## Au1 Np1 Rb1 Se3 (Cmcm, orthorhombic)
r²SCAN+rVV10 results
volume: 28 Å³ per atom

## Ca1 In4 Ru1 (Pmma, orthorhombic)
r2SCAN meta-GGA results
mean Bader charge (Ca): 1.37 e
mean Bader charge (Ru): -0.99 e
mean Bader charge (In): -0.09 e

## Ba(OH)I (Pnma)
r²SCAN+rVV10 results
field gradient Vzz (Ba): 11.9 ×10²¹ V/m²
field gradient's asymmetry (Ba): 0.67
quadrupole coupling size (Ba): 67.8 MHz
highest NQR line (Ba): 36.3 MHz
field gradient Vzz (O): 13.4 ×10²¹ V/m²
field gradient's asymmetry (O): 0.03

## Li10 Mg4 O9 (P4_2/nmc, tetragonal)
r²SCAN+SOC results
r2SCAN gap with the coupling: 4.67 eV

## Bi1 Ca1 I1 Sr1 (R-3m, rhombohedral)
r²SCAN+rVV10 results
hole mass (in the ab plane): 2.6 m_e
hole mass (along c): 22 m_e

## Al2 Pd1 Zr6 (P-62m, hexagonal)
r2SCAN meta-GGA results
reflectance (450 nm): 57 %
reflectance (550 nm): 54 %
reflectance (633 nm): 56 %
reflectance (650 nm): 56 %

## C11H8AuCl2N (Cc, monoclinic)
r²SCAN+rVV10 results
mean electron effective mass: 4.20 electron masses

## Ag1 Gd1 Ra1 S3 (C2/m, monoclinic)
r²SCAN+rVV10 shifted to the HSE06 gap results
computed onset above band gap: 0.55 eV
onset of direct absorption at 10 per μm: 3.24 eV
direct absorption at 589 nm: 0.012 per μm
efficiency of an ideal solar cell 0.5 μm thick by direct absorption: 11.5 %

## Ba2 Cr1 N3 (P-1, triclinic)
r2SCAN meta-GGA results
mean electron effective mass: 1.00 electron masses

## Fe1 Mg1 Pd6 (P4/mmm, tetragonal)
r2SCAN meta-GGA results
log moment slope with log volume: 0.33
hydrostatic bulk modulus: 161 GPa

## K2 La1 O4 Pu1 (P2/m, monoclinic)
r²SCAN+U results
electrons per atom (filled shells, Pu 6d): 1.2
band centre from the valence band top (filled shells, Pu 6d): -3.94 eV
electrons per atom (filled shells, Pu 5f): 5.2
band centre from the valence band top (filled shells, Pu 5f): -0.65 eV
electrons per atom (filled shells, O 2p): 4.9
band centre from the valence band top (filled shells, O 2p): -3.50 eV

## Ac1 I1 Mn1 O6 (P312, trigonal)
r2SCAN meta-GGA results
mean Bader basin volume (Mn): 10.1 Å³
mean Bader basin volume (Ac): 23.0 Å³
mean Bader basin volume (I): 8.4 Å³
mean Bader basin volume (O): 15.2 Å³

## Cr1 Se6 Sn2 Tl3 (C2/m, monoclinic)
r²SCAN+rVV10 results
net magnetic moment: 0.2 μB per atom

## Cu3 F4 H8 N2 O12 P4 (P2_1/c, monoclinic)
r²SCAN+rVV10 results
shear modulus: 20.4 GPa
Young's modulus: 52.7 GPa
Poisson ratio: 0.29
density: 3.12 g/cm³
hydrostatic bulk modulus: 38.6 GPa
universal anisotropy index: 0.91

## PtCuIn (P4/nmm)
r2SCAN meta-GGA results
volume: 17 Å³ per atom

## Au1 Pt4 Si3 Sr2 (P-4m2, tetragonal)
r2SCAN meta-GGA results
states at Fermi level with spin-orbit coupling: 0.46 per eV per atom